Calculated properties

When CsHgInF6 (P312) is calculated with r2SCAN meta-GGA (remark: without LO-TO splitting), the top optical phonon is 470 cm⁻¹.